Computed values

Calculations on the C20H26O16Zn2 (1-10) surface (P-1) (terminated by CH2O (out of CH3O2) over C2H2, from the bulk band edges) with r²SCAN+rVV10 yield a CBM depth below vacuum of 3.22 eV. Calculations on the La2SnO2S3 (001) surface (Pnma) (terminated by a half-occupied layer of La4S6 over Sn, from the bulk band edges) with r2SCAN yield a CBM depth below vacuum of 2.84 eV. With r2SCAN, we obtain for the GaP3O9 (011) surface (P21/c) (terminated by a half-occupied layer of Ga2O6 over P, from the bulk band edges) a CBM depth below vacuum of 2.51 eV. Calculations on the (001) facet of gadolinium yttrium oxide (Gd3Y13O24) (C2) (terminated by Gd3YO6 over YO2, from the bulk band edges) with HSE06 yield a CBM depth below vacuum of 0.07 eV. With r2SCAN, we obtain for the (110) facet of lutetium yttrium oxide (LuYO3) (C2) (terminated by O over YO and Y2O, from the bulk band edges) a CBM depth below vacuum of 0.56 eV. With r²SCAN+U, we obtain for the (100) surface of CaMnP2O7 (P-1) (ending in O over O, from the bulk band edges) a CBM depth below vacuum of 2.56 eV. With r²SCAN+rVV10, we obtain for the (110) surface of Pb3P2S8 (P213) (ending in half a plane of Pb2S4 over S, from the bulk band edges) a CBM depth below vacuum of 3.59 eV. Calculations on the (010) facet of thallium bismuth chloride (TlBi2Cl7) (P-1) (terminated by Cl over Cl and Cl, from the bulk band edges) with r²SCAN+rVV10 yield a CBM depth below vacuum of 3.97 eV. Calculations on the Nd3Si2S8Br (001) surface (C2/c) (terminated by Si over S, from the bulk band edges) with r2SCAN (remark: 4f levels left out) yield a CBM depth below vacuum of 3.30 eV. With r²SCAN+U, we obtain for the (010) surface of Fe(SeO3)F (P21/c) (ending in F (out of O2F) over half a plane of Fe, Se, O, O2F, 2 O (out of O2F) and O, from the bulk band edges) a CBM depth below vacuum of 5.75 eV. With HSE06, we obtain for the C8H6Br2Cl2CuN4 (011) surface (P21/c) (terminated by Cl over N, a half-occupied layer of C2H2, C, Cl and C, from the bulk band edges) a CBM depth below vacuum of 4.08 eV. Calculations on the orthorhombic BaZn2As2 (100) surface (terminated by a half-occupied layer of Ba over As, Zn, Zn, As, As, Zn, Zn, As, 2 Ba and As, from the bulk band edges) with HSE06 yield a CBM depth below vacuum of 1.96 eV. With HSE06, we obtain for the (10-11) facet of strontium nickel fluoride (SrNi2F6) (P-31m) (terminated by F over F and Ni, from the bulk band edges) a CBM depth below vacuum of 1.92 eV. With HSE06, we obtain for the ZnP2N4 (10-11) surface (R-3) (terminated by ZnN3 over PN, from the bulk band edges) a CBM depth below vacuum of 1.77 eV. With HSE06, we obtain for the CsTaB2O6 (100) surface (Pmn21) (terminated by O over O and B, from the bulk band edges) a CBM depth below vacuum of 3.83 eV. Calculations on the (010) surface of BaP10 (Cmc21) (ending in BaP over 2 P, from the bulk band edges) with HSE06 yield a CBM depth below vacuum of 2.64 eV. With r2SCAN, we obtain for the (102) facet of copper beryllium tin selenide (Cu2BeSnSe4) (I-4) (terminated by a half-occupied layer of Se over Cu2BeSnSe, from the bulk band edges) a CBM depth below vacuum of 4.94 eV. With r2SCAN, we obtain for the BaZnPF (102) surface (P4/nmm) (terminated by ZnF over Ba, from the bulk band edges) a CBM depth below vacuum of 2.84 eV. With HSE06, we obtain for the (001) surface of KNd2CuS4 (Cmcm) (ending in S over Nd, from the bulk band edges) (remark: 4f levels left out) a CBM depth below vacuum of 3.89 eV. With r²SCAN+U, we obtain for the (2-1-14) facet of indium aluminum vanadium fluoride (InAlVF6) (P312) (terminated by F over InAlVF4, from the bulk band edges) a CBM depth below vacuum of 2.53 eV. Calculations on the (110) facet of calcium gallium phosphide (Ca3Ga2P4) (C2/c) (terminated by Ca over P, from the bulk band edges) with HSE06 yield a CBM depth below vacuum of 1.82 eV. With HSE06, we obtain for the GeVO4 (100) surface (I41md) (terminated by O over GeVO2, from the bulk band edges) a CBM depth below vacuum of 5.00 eV. With r2SCAN, we obtain for the monoclinic CoAs2 (100) surface (terminated by As over Co, from the bulk band edges) a CBM depth below vacuum of 5.01 eV. Calculations on the (001) facet of barium bismuth oxide (Ba5Bi3O) (I4/mcm) (terminated by 0.5 Ba (out of 2 Ba) over BaBi2, from the bulk band edges) with HSE06 yield a CBM depth below vacuum of 1.77 eV.